DFT results

Compound  Space group  Case  Theory  Remark  ΔEf [eV/atom]  experiment
rhombohedral Y3GaO6  R3  -  r2SCAN meta-GGA  -  -3.3  -
monoclinic Fe5Si  C2/m  magnetic ordering: ferromagnetic  OFR2  -  -0.2  -
AgLi2LaBi2  P-3m1  -  HSE06 hybrid DFT  doubtful: it includes the strain energy of another functional's geometry  -0.7  -
rhombohedral InCoS2  R-3m  -  MACE-MPA-0 (machine-learned potential)  -  -0.3  -
hexagonal UPd2Sn3  P6/mmm  -  DFT (PBEsol)  not the ground state  -0.1  -
monoclinic Ag2ZnSc2S5  Cm  -  DFT (PBEsol)  -  -1.0  -
monoclinic TaSn2Pt2Se10  C2/m  -  SCAN+rVV10  doubtful: it includes the strain energy of another functional's geometry  -0.5  -
monoclinic HfMo3C2N2  C2/m  -  DFT-LDA  doubtful: it includes the strain energy of another functional's geometry  -0.8  -
tetragonal TaNb2Mn3  I4/mmm  -  r2SCAN meta-GGA  -  0.0  -
Pd6AlBi  Amm2  -  r2SCAN+SOC  doubtful: it includes the strain energy of another functional's geometry  -0.4  -
tetragonal WSn2O6  P4_2/mnm  -  LAK  doubtful: it includes the strain energy of another functional's geometry  -2.0  -
tetragonal Ir8Ga  I4/mmm  -  MACE-MPA-0 (machine-learned potential)  -  0.0  -
Ta2WCo9  R3m  -  revTPSS  doubtful: it includes the strain energy of another functional's geometry  -0.2  -
monoclinic TlAsH4  C2  -  RPA@r2SCAN  doubtful: it includes the strain energy of another functional's geometry  0.3  -
monoclinic CoPtNi6Si8  Pm  -  PET-OMat-S (machine-learned potential)  -  -0.5  -
tetragonal Ir2Ni4In2C  P4/mmm  -  SCAN+rVV10  doubtful: it includes the strain energy of another functional's geometry  -0.1  -
triclinic Li4H16As3PC4O12  P1  -  MACE-MPA-0+D3(BJ) (machine-learned potential)  -  -1.2  -
InBi  P2/m  P2/m order with 42% unlike pairs  SevenNet-l3i5 (machine-learned potential)  doubtful: it relaxed to a cell whose proportions differ from the given one's by over 8%  0.0  -
TaZrInAl  P4mm  -  HSE06 hybrid DFT  -  -0.3  -
C12H12Br12  P-1  -  DFT-LDA  doubtful: it includes the strain energy of another functional's geometry  -0.1  -
orthorhombic NbCr2InB4  Pmmm  -  DFT (PBEsol)  -  -0.4  -
CaAg6Sn2  P4/mmm  -  r2SCAN meta-GGA  -  -0.1  -
tetragonal In2Cu2BiSb  P-4m2  -  optB88-vdW  doubtful: it includes the strain energy of another functional's geometry  0.1  -
cubic Rb3SbBr6  Fm-3m  -  r2SCAN meta-GGA  -  -1.5  -
stannite-type Cu2CdSiTe4  -  -  PET-MAD-S 1.6 (machine-learned potential)  -  -0.2  -
Mo4S3SeTe4  P3m1  -  r2SCAN+rVV10  -  -0.6  -
tetragonal MgSc2Ni  P4/mmm  -  BEEF-vdW  -  -0.3  -
orthorhombic cadmium tin diarsenide  Amm2  -  DFT (PBEsol)  -  0.0  CdSnAs2 (I-42d): formation enthalpy -60.7 kJ/mol
tetragonal Al5WCo4  P4/mmm  -  DFT (PBEsol)  -  -0.5  -
tetragonal Hf5Fe4Al  P4/mmm  -  DFT (PBEsol)  -  -0.3  -
tetragonal VBSbO  P4/nmm  -  r2SCAN meta-GGA  -  -0.4  -
monoclinic Hf2TiMoO8  C2/m  -  r2SCAN meta-GGA  -  -3.3  -